DFT results

* Ga2Mg6N in Fm-3m, #225: PBEsol formation enthalpy -0.3 eV per atom
* Nb2V2C3 in C2/m: PET-MAD-S 1.6 (machine-learned potential) formation enthalpy -0.7 eV per atom
* SnGeSi6 in P-42m, #111: WC (remark: doubtful: it includes the strain energy of another functional's geometry) formation enthalpy 0.1 eV per atom
* SnSi in P2_1, #4: PBEsol formation enthalpy 0.2 eV per atom
* BiSbSe2Te in P2_1/m, #11, nanosheet, thickness 1 layer: TM (remark: doubtful: it includes the strain energy of another functional's geometry) formation enthalpy -0.2 eV per atom
* GaAlZnSeTe3 in P1, #1: PET-OMat-S (machine-learned potential) formation enthalpy -0.5 eV per atom
* InAg3La3 in P-1, #2: HSE06 (remark: doubtful: it includes the strain energy of another functional's geometry) formation enthalpy -0.3 eV per atom
* SnTiS3Se in Imm2, #44: r²SCAN+SOC (remark: doubtful: it includes the strain energy of another functional's geometry) formation enthalpy -0.9 eV per atom
* PtCo8RhNi in Cm, #8: HSE06 (remark: doubtful: it includes the strain energy of another functional's geometry) formation enthalpy -0.2 eV per atom
* Cd4S3Se in Pmmm, #47: r²SCAN+D4 formation enthalpy -0.7 eV per atom
* TaHf2S3Te3 in Cm, #8, nanosheet, thickness 1 layer: rMS-RPBEl (remark: doubtful: it includes the strain energy of another functional's geometry) formation enthalpy -1.0 eV per atom
* SnYLa2 in P4/mmm, #123: r²SCAN formation enthalpy -0.5 eV per atom